{"formula": "freestanding anatase (I41/amd) TiO2 (101) slab with 6 cation layers", "case": "2×1 cell, bare, 2 Lu_Ti + 1 V_O per 39 Å² cell, dopants in the second cation layer", "xc": "r2SCAN+rVV10", "remark": "this method missed its lab check", "Lu dopant segregation energy referenced to the mid-film position, negative for favorable segregation [eV per Lu]": -0.058}
{"formula": "P-3m1 hexagonal La2O3 (0001) film, free-standing, 6 cation layers", "case": "Lu-doped, 1 Lu for La per 53 Å² cell, dopants in the second cation plane, bare, 2 × 2 lateral supercell, indexing cell 3.9 × 3.9 × 6.1 Å", "xc": "PBEsol on r2SCAN+rVV10 geometries", "remark": "the same calculation in r2SCAN+rVV10 missed its lab check", "Lu dopant segregation energy referenced to the mid-film position, negative for favorable segregation [eV per Lu]": -0.233}
{"formula": "free-standing (001) slab of polar orthorhombic (Pca21) ZrO2 with 6 cation layers", "case": "polarization along c, 1×2 surface cell, positive and negative polar surfaces bearing 2 OH⁻ and 2 H⁺ respectively, Lu-doped (2 on Zr sites, with 1 O vacancy, per 53 Å² cell), dopants in the surface cation layer on the positive side", "xc": "r2SCAN+rVV10", "remark": "this method missed its lab check; the doped film is only metastable with the dopants in the middle; includes a rearrangement of a face with the dopants in the middle", "Lu dopant segregation energy referenced to the mid-film position, negative for favorable segregation [eV per Lu]": 0.017}
{"formula": "free-standing (100) slab of polar orthorhombic (Pca21) HfO2 with 6 cation layers", "case": "c as the polar axis, adsorbate-free 1×2 supercell of area 51 Å² containing 2 Lu_Hf and 1 V_O, dopants in the first cation layer from the surface", "xc": "r2SCAN on r2SCAN+rVV10 geometries", "remark": "the same calculation in r2SCAN+rVV10 missed its lab check; the doped film is only metastable; the doped film is only metastable with the dopants in the middle; includes a rearrangement of a face with the dopants in the middle", "Lu dopant segregation energy referenced to the mid-film position, negative for favorable segregation [eV per Lu]": -0.405}